| crystal | symmetry | theory | remark | highest phonon wavenumber at q = 0 (without LO–TO splitting) [cm-1] |
|---|---|---|---|---|
| Ni2AuIn | P4/mmm | DFT (LDA) | without LO-TO splitting | 236 |